Calculations on CsCl-type CsI (Pm-3m, no. 221) with DFT-PBEsol yield a K0 of 13 GPa. When it is measured, the bulk modulus is 12.4 GPa (298 K, adiabatic). With DFT-PBEsol, we obtain for cubic AlP (+1% [111] uniaxial strain) a K0 of 85 GPa. In experiments on unstrained AlP (F-43m), the bulk modulus is 95 GPa. With DFT-r2SCAN, we obtain for Pd a K0 of 185 GPa. Measurements on it find a bulk modulus of 180.8 GPa (300 K). Calculations on TiAu2Al intermetallic (Fm-3m, no. 225) with PET-OMAD-S (machine-learned potential) yield a K0 of 143 GPa. Calculations on TaTiCo6 intermetallic (P-6m2, no. 187) with PET-OMat-S (machine-learned potential) yield a K0 of 207 GPa. With DFT-PBEsol, we obtain for Ta2WN3 (tantalum tungsten nitride) (P-6m2, no. 187) a K0 of 376 GPa. With DFT-PBEsol, we obtain for rock-salt AgBr (Fm-3m) a K0 of 53 GPa. Measurements on it find a bulk modulus of 40.6 GPa (rock salt, single crystal, from stiffness constants). With DFT-PBE, we obtain for Sc4Se3N (Pm-3m, no. 221) a K0 of 97 GPa. Calculations on BaAlGeH (P3m1) with PET-OMAD-S (machine-learned potential) yield a K0 of 47 GPa. With DFT-PBEsol, we obtain for YPtSb (yttrium platinum antimonide) (F-43m, no. 216) a K0 of 110 GPa. Calculations on TiMoN (I41md) with DFT-PBEsol yield a K0 of 200 GPa. With DFT-PBEsol, we obtain for Hg4TeSe3 (P-43m, no. 215) a K0 of 49 GPa. Calculations on shandite (Ni3Pb2S2) with PET-OMAD-S (machine-learned potential) yield a K0 of 66 GPa. Calculations on YAlN2 (yttrium aluminum nitride) (P3m1, no. 156) with PET-OMat-S (machine-learned potential) yield a K0 of 129 GPa. With DFT-PBEsol, we obtain for Rh3Pt (Pm-3m) a K0 of 296 GPa. With DFT-PBEsol, we obtain for B3PN2 (Imm2, no. 44) a K0 of 272 GPa. With PET-OMAD-S (machine-learned potential), we obtain for Sc2ZnCd intermetallic (Fm-3m, no. 225) a K0 of 72 GPa. Calculations on 9R Li (R-3m, no. 166) with PET-OMAD-S (machine-learned potential) yield a K0 of 13 GPa. Experiment gives Li (bcc, Im-3m) a bulk modulus of 11.8 GPa. Calculations on wurtzite SiGe (P6_3mc, no. 186) ((0001) plane strained biaxially by -0.8%) with DFT-PBEsol yield a K0 of 86 GPa. With PET-OMAD-S (machine-learned potential), we obtain for K2PtBr4 (potassium platinum bromide) (P4/mmm, no. 123) a K0 of 12 GPa. Calculations on cubic SrF2 with DFT-PBEsol yield a K0 of 73 GPa. Measurements on it find a bulk modulus of 67 GPa. With PET-OMAD-S (machine-learned potential), we obtain for ZrPtSi (zirconium platinum silicide) (F-43m, no. 216) a K0 of 154 GPa. Calculations on TiRhCoAl intermetallic (P4mm, no. 99) with DFT-PBEsol yield a K0 of 202 GPa. Calculations on Cd2STe (P-4m2, no. 115) ((001) plane strained biaxially by +1.5%) with DFT-PBEsol yield a K0 of 48 GPa. Calculations on B11 TiAg (P4/nmm, no. 129) with PET-OMAD-S (machine-learned potential) yield a K0 of 111 GPa. Calculations on CsCl-type TaMo with DFT-PBEsol yield a K0 of 249 GPa. Calculations on Li2RhGa intermetallic (F-43m, no. 216) with DFT-PBEsol yield a K0 of 92 GPa. With DFT-PBEsol, we obtain for TaW2Mo intermetallic (F-43m, no. 216) a K0 of 285 GPa. Calculations on ScNi intermetallic (Pm-3m, no. 221) with PET-OMAD-S (machine-learned potential) yield a K0 of 111 GPa. Calculations on W2GeSi (P-6m2) with PET-MAD-S 1.6 (machine-learned potential) yield a K0 of 218 GPa. Calculations on half-Heusler HfNiSn (F-43m, no. 216) with DFT-PBEsol yield a K0 of 141 GPa. With PET-OMAD-S (machine-learned potential), we obtain for In2GaN3 (P-3m1) a K0 of 181 GPa.